DFT results

Q: What does PBEsol give for InS<sub>2</sub>Tl-II in R-3m (shear strain of +2.25% between the [0001] and [11-20] directions)?
A: The average distance from each atom to its closest neighbor is 2.744 Å, the d<sub>min</sub>(S–first shell) is 2.627 Å and the maximum distance from S to its first-shell neighbors is 2.654 Å.

Q: What does PBE+D3(BJ) give for trigonal MoS<sub>4</sub>Ti in P-3m1 (under biaxial strain of +3% in the (0001) plane, other dimensions fixed)?
A: The average distance from each atom to its closest neighbor is 2.437 Å, the d<sub>min</sub>(S–first shell) is 2.430 Å and the maximum distance from S to its first-shell neighbors is 2.440 Å.

Task: estimate the PBE result for cubic BiLaPt in F-43m (at the lattice parameters of LuPtBi).
Answer: average distance from each atom to its closest neighbor 2.893 Å and mean La-site bond distance (CN = 4) 2.893 Å

Q: What does PBE give for monoclinic ordered LiTa<sub>0.5</sub>Nb<sub>0.5</sub>O<sub>3</sub> in C2 (under biaxial strain of -4.5% in the (001) plane, other dimensions fixed)?
A: The average distance from each atom to its closest neighbor is 1.955 Å, the d<sub>min</sub>(Nb–first shell) is 1.943 Å and the maximum distance from Nb to its first-shell neighbors is 2.024 Å.

Q: What does PBEsol give for an isolated sheet of ordered TiSe<sub>0.25</sub>S<sub>1.75</sub> (uniaxial Δa/a<sub>0</sub> = +1.5% at fixed transverse dimensions, with a the shortest lattice vector) (remark: doubtful: the cells may differ in a second way, such as a distortion that only some of them made, so their differences needn't come from the stated change)?
A: The average distance from each atom to its closest neighbor is 2.381 Å, the d<sub>min</sub>(Se–first shell) is 2.476 Å and the maximum distance from Se to its first-shell neighbors is 2.596 Å.

Q: What does PBEsol give for an isolated sheet of CNb<sub>2</sub>O<sub>2</sub>?
A: The average distance from each atom to its closest neighbor is 2.102 Å, the vertical distance between the top and bottom atoms is 4.619 Å, the length of lattice vector a is 3.103 Å and the mean Nb-site bond distance (CN = 6) is 2.133 Å.

Q: What does PBEsol give for SrHfO3 in Pnma (+3.6% biaxial strain in the (001) plane, other dimensions held)?
A: The average distance from each atom to its closest neighbor is 2.208 Å, the d<sub>min</sub>(O–first shell) is 2.105 Å and the maximum distance from O to its first-shell neighbors is 2.137 Å.

Task: estimate the PBEsol result for orthorhombic ordered Ti<sub>0.5</sub>Hf<sub>0.5</sub>O<sub>2</sub> in Pnc2 (at the lattice parameters of SnHfO<sub>4</sub>).
Answer: average distance from each atom to its closest neighbor 1.948 Å and mean Ti-site bond distance (CN = 6) 2.046 Å

Task: estimate the PBEsol result for AlGaN2 in P4/mmm (on the lattice of ScGaN2).
Answer: average distance from each atom to its closest neighbor 2.182 Å and mean Al-site bond distance (CN = 6) 2.188 Å

Q: What does r2SCAN give for tetragonal Al<sub>4</sub>Ba in I4/mmm (under biaxial strain of +4.5% in the (001) plane, other dimensions fixed)?
A: The average distance from each atom to its closest neighbor is 2.944 Å, the d<sub>min</sub>(Ba–first shell) is 3.643 Å and the maximum distance from Ba to its first-shell neighbors is 3.699 Å.

Task: estimate the PBEsol result for an isolated sheet of ordered W<sub>0.5</sub>Mo<sub>0.5</sub>S<sub>2</sub> (biaxial strain ε<sub>∥</sub> = +1%).
Answer: average distance from each atom to its closest neighbor 2.400 Å, vertical distance between the top and bottom atoms 3.105 Å, d<sub>min</sub>(W–first shell) 2.397 Å and maximum distance from W to its first-shell neighbors 2.404 Å

Q: What does PBE+D3(BJ) give for trigonal ordered Hf<sub>0.5</sub>Ti<sub>0.5</sub>S<sub>0.5</sub>Se<sub>1.5</sub> in P3m1 (+1.5% [11-20] uniaxial strain, lateral dimensions fixed)?
A: The average distance from each atom to its closest neighbor is 2.562 Å, the d<sub>min</sub>(Hf–first shell) is 2.520 Å and the maximum distance from Hf to its first-shell neighbors is 2.663 Å.

Task: estimate the rev-vdW-DF2 result for tetragonal AlO<sub>3</sub>Sb in P4mm (at the lattice parameters of SbFeO<sub>3</sub>).
Answer: average distance from each atom to its closest neighbor 1.941 Å and mean Al-site bond distance (CN = 5) 1.909 Å

Task: estimate the PBE result for C11b CuHf<sub>2</sub> (at the lattice parameters of Hf<sub>2</sub>Pd).
Answer: average distance from each atom to its closest neighbor 2.879 Å and mean Cu-site bond distance (CN = 8) 2.879 Å

Q: What does PBE give for a two-dimensional (2D) nanosheet of HfPbTe2Se2 (on the lattice of HfSnTe2Se2)?
A: The average distance from each atom to its closest neighbor is 2.762 Å, the vertical distance between the top and bottom atoms is 3.680 Å and the mean Pb-site bond distance (CN = 6) is 3.069 Å.

Task: estimate the PBEsol result for tetragonal H<sub>4</sub>K<sub>4</sub>NiPt in P4/mmm (-3% [110] uniaxial strain, lateral dimensions fixed).
Answer: average distance from each atom to its closest neighbor 2.062 Å, d<sub>min</sub>(Ni–first shell) 1.564 Å and maximum distance from Ni to its first-shell neighbors 1.564 Å

Task: estimate the PBE result for trigonal GeSeSn<sub>2</sub>Te<sub>2</sub> in P-3m1 (shear strain of +1.2% between the [0001] and [1-100] directions).
Answer: average distance from each atom to its closest neighbor 3.015 Å, d<sub>min</sub>(Te–first shell) 3.012 Å and maximum distance from Te to its first-shell neighbors 3.188 Å

Q: What does PBEsol give for an isolated sheet of S<sub>4</sub>SnTa (at the lattice parameters of TaSnSe<sub>4</sub>)?
A: The average distance from each atom to its closest neighbor is 2.507 Å, the vertical distance between the top and bottom atoms is 3.026 Å and the mean S-site bond distance (CN = 3) is 2.549 Å.

Q: What does PBE give for Ga2AlPAs2 in Imm2 (+1% biaxial strain in the (001) plane, other dimensions held)?
A: The average distance from each atom to its closest neighbor is 2.439 Å, the d<sub>min</sub>(P–first shell) is 2.411 Å and the maximum distance from P to its first-shell neighbors is 2.420 Å.

Task: estimate the PBE result for trigonal AlAsGaN in P3m1 (+1.5% [0001] uniaxial strain, lateral dimensions fixed).
Answer: average distance from each atom to its closest neighbor 2.119 Å, d<sub>min</sub>(As–first shell) 2.358 Å and maximum distance from As to its first-shell neighbors 2.538 Å

Task: estimate the PBEsol result for orthorhombic AlBa<sub>2</sub>O<sub>6</sub>V in Pmm2 (at the lattice parameters of Ba<sub>2</sub>FeVO<sub>6</sub>).
Answer: average distance from each atom to its closest neighbor 2.025 Å and mean Al-site bond distance (CN = 6) 2.026 Å

Task: estimate the PBEsol result for PbFeZr2O6 in P4/mmm (on the lattice of PbCaZr2O6).
Answer: average distance from each atom to its closest neighbor 2.213 Å and mean Fe-site bond distance (CN = 12) 2.865 Å

Task: estimate the rVV10 result for monoclinic ordered MoSe<sub>0.75</sub>Te<sub>1.25</sub> in Pm (+3% [010] uniaxial strain, lateral dimensions fixed).
Answer: average distance from each atom to its closest neighbor 2.708 Å, d<sub>min</sub>(Te–first shell) 2.741 Å and maximum distance from Te to its first-shell neighbors 2.849 Å

Task: estimate the PBEsol result for MgZnO2 in Pm (+1.5% shear strain between [001] and [010]).
Answer: average distance from each atom to its closest neighbor 1.970 Å, d<sub>min</sub>(Zn–first shell) 1.969 Å and maximum distance from Zn to its first-shell neighbors 1.987 Å